Calculated properties

PET-OMat-S (machine-learned potential) run on CoFe6Mn [I4/mmm] finished: E_rel (reference: P4/mmm ordering, 0% unlike pairs) = 6.085 meV/atom